Simulation summary

| formula | case | theory | remark | adsorption energy of the intact molecule, negative when bound [eV] |
|---|---|---|---|---|
| bare TiN(100) | trimethylgallium adsorbed, 1.16 nm² cell | r2SCAN+rVV10 | not checked against measurements | -1.57 |